PtSSe [P3m1], neutral selenium on the platinum site (next to 6 S), pure-element reservoirs, 36-atom supercell; rev-vdW-DF2; formation energy E$_f$: 1.93 eV
La$_2$Ni$_3$AuAs$_4$ [P$\bar{4}$m2], neutral nickel on the gold site, pure-element reservoirs, 40-atom supercell; DFT-r2SCAN; formation energy E$_f$: -0.78 eV
Sr2HfPtO6 [C2/m], neutral O vacancy (5-fold site), 30-atom cell, from the pure elements; r²SCAN+D3(BJ)-ATM (remark: doubtful: it includes the strain energy of another functional's geometry); formation energy E$_f$: 3.20 eV
Ti$_3$Ir$_2$Pd [P4/mmm], neutral palladium on the iridium site, pure-element reservoirs, 24-atom supercell; SOGGA11; formation energy E$_f$: 0.69 eV
ordered In$_{0.8}$Al$_{0.2}$As [Cm], neutral aluminum on the indium site (site 1 of 2), pure-element reservoirs, 30-atom supercell; DFT-r2SCAN; formation energy E$_f$: -0.42 eV
CoPtSi [F$\bar{4}$3m], neutral cobalt vacancy, pure-element reservoirs, 24-atom supercell; DFT (LDA); formation energy E$_f$: 1.18 eV
Sb2S2Se [C2/m], neutral Sb vacancy (3-fold site), 30-atom cell, from the pure elements; rev-vdW-DF2 (remark: doubtful: it includes the strain energy of another functional's geometry); formation energy E$_f$: 2.48 eV
Al$_3$PAs$_2$ [Pm], neutral phosphorus on the aluminum site (site 3 of 6), pure-element reservoirs, 48-atom supercell; MS1 (remark: doubtful: it includes the strain energy of another functional's geometry); formation energy E$_f$: 3.37 eV
ZrVO$_4$ [C2/m], neutral zirconium vacancy, pure-element reservoirs, 36-atom supercell; r²SCAN+rVV10 (remark: doubtful: it includes the strain energy of another functional's geometry); formation energy E$_f$: 9.12 eV
Pb$_6$Cd$_2$SeTe$_7$ [Pm], neutral lead vacancy (site 1 of 6), pure-element reservoirs, 32-atom supercell; DFT-PBEsol; formation energy E$_f$: 1.67 eV
CdZn$_2$Se$_3$ [I$\bar{4}$m2], neutral native cadmium interstitial, pure-element reservoirs, 30-atom supercell; DFT-HSE06; formation energy E$_f$: 3.04 eV
Ge$_8$SSe$_6$Te [P1], neutral selenium vacancy (site 1 of 6), pure-element reservoirs, 32-atom supercell; vdW-DF3-opt1 (remark: doubtful: it includes the strain energy of another functional's geometry); formation energy E$_f$: 2.24 eV
α-Y$_2$NCl$_3$, neutral chlorine vacancy (3-fold site), pure-element reservoirs, 24-atom supercell; DFT-r2SCAN; formation energy E$_f$: 4.60 eV
VW$_2$MoSi$_8$ [P4/mmm], neutral tungsten on the vanadium site, pure-element reservoirs, 48-atom supercell; r²SCAN+SOC (remark: doubtful: it includes the strain energy of another functional's geometry); formation energy E$_f$: 0.31 eV
MgCd3Sn2O8 [Pm], neutral Cd-on-Mg antisite, 56-atom cell, from the pure elements; DFT-r2SCAN; formation energy E$_f$: 3.08 eV
SrGa2B2O7 [Cmcm], neutral O vacancy (site 1 of 4), 48-atom cell, from the pure elements; DFT-HSE06; formation energy E$_f$: 5.46 eV